At the r²SCAN+rVV10 level, an N atom (bonded to C and W, and to Cu of the surface) of intact adsorbed W(NtBu)2(NMe2)2 on clean (111) surface of copper (adsorbate coverage of 0.67 per nm²) shows a bond length N-C of 1.47 Å, a bond length N-W of 1.80 Å, a bond length N-Cu (to the surface) of 2.34 Å and a height above the adsorbate-free surface's top heavy atom of 2.6 Å.
At the r²SCAN+rVV10 level, an N atom (bonded to C and W, and to Ta of the surface) of intact adsorbed W(NtBu)2(NMe2)2 on clean, distorted cubic TaN(100) surface (adsorbate coverage of 0.65 per nm²) (remark: the thin slab distorts; the surface is metastable, as it has a lower form; at best metastable, as a reacted form is lower; a bond of the surface opens) shows a bond length N-C of 1.49 Å, a bond length N-W of 1.91 Å, a bond length N-Ta (to the surface) of 2.15 Å and a height above the adsorbate-free surface's top heavy atom of 1.7 Å.
According to r²SCAN+rVV10, an N atom (in C8H26N4Zr; bonded to 2 C and Zr; one of 2 alike) of reacted Zr(NMe2)4 (turned into C8H26N4Zr (with H2 from the slab, on O)) on hydroxylated anatase TiO₂(001) surface (4.7 terminal OH/nm²) (adsorbate coverage of 0.78 per nm²) (remark: the real surface's full reconstruction is left out; other products may be lower) has a bond length N-C of 1.45 Å, a bond length N-Zr of 2.08 Å and a height above the adsorbate-free surface's top heavy atom of 2.7 Å.
At the r²SCAN+rVV10 level, an N atom (bonded to 2 C and Si, and to In of the surface) of intact adsorbed SiMe2(NMe2)2 on bare In0.5Ga0.5As(110) (coverage 0.69 per nm²) (remark: the alloy is an ordered stand-in) shows a bond length N-C of 1.48 Å, a bond length N-Si of 1.82 Å, a bond length N-In (to the surface) of 2.39 Å and a height above the adsorbate-free surface's top heavy atom of 1.7 Å.
According to r²SCAN+rVV10, an N atom (in C4H13N2Si; bonded to 2 C and Si, and to Hf of the surface) of the adsorbed product of the step O-H* + SiH(NMe2)3 → O-SiH(NMe2)2* + HNMe2 on hydroxylated m-HfO₂(1̄11) termination (per nm²: 2.3 terminal OH, 2.3 μ-OH, 2.3 H₂O) (adsorbate coverage of 0.76 per nm²) (remark: the product may have lower forms) has a bond length N-C of 1.48 Å, a bond length N-Si of 1.80 Å, a bond length N-Hf (to the surface) of 2.45 Å and a height above the adsorbate-free surface's top heavy atom of 0.5 Å.
At the r²SCAN+rVV10 level, an N atom (in C10H24N3O3W; bonded to C and W; one of 2 alike) of the adsorbed product of the step O-W(NtBu)2(NMe2)* + O3 → O-W(NtBu)2(NMeCH2-OOOH)* (earlier: W(NtBu)2(NMe2)2 binds at O-H and loses NMe2 as HNMe2) on silanol-terminated SiO₂ (α-cristobalite, (101) face) with 4.9 single ≡Si–OH sites per nm² (adsorbate coverage of 0.61 per nm²) (remark: the product may have lower forms) shows a bond length N-C of 1.44 Å, a bond length N-W of 1.74 Å and a height above the adsorbate-free surface's top heavy atom of 2.3 Å.
At the r²SCAN+rVV10 level, an N atom (bonded to 2 C and Hf, and to Si of the surface) of intact adsorbed HfCp(NMe2)3 on clean p(2×2)-reconstructed Si₀.₅Ge₀.₅(100) surface with asymmetric dimers (adsorbate coverage of 0.82 per nm²) (remark: one random arrangement of the alloy; partly dissociated, with a bond stretched by over 18%; at best metastable, as a reacted form is lower) shows a bond length N-C of 1.49 Å, a bond length N-Hf of 2.45 Å, a bond length N-Si (to the surface) of 1.87 Å and a height above the adsorbate-free surface's top heavy atom of 1.2 Å.
At the r²SCAN+rVV10 level, an N atom (bonded to C and Ta) of intact adsorbed Ta(NtBu)(NEt2)3 on clean (001)-oriented C54 TiSi₂ surface (adsorbate coverage of 0.64 per nm²) (remark: the thin slab distorts; the surface is metastable, as it has a lower form; partly dissociated, with a bond stretched by over 18%; at best metastable, as a reacted form is lower; a bond of the surface opens) shows a bond length N-C of 1.44 Å, a bond length N-Ta of 1.79 Å and a height above the adsorbate-free surface's top heavy atom of 3.2 Å.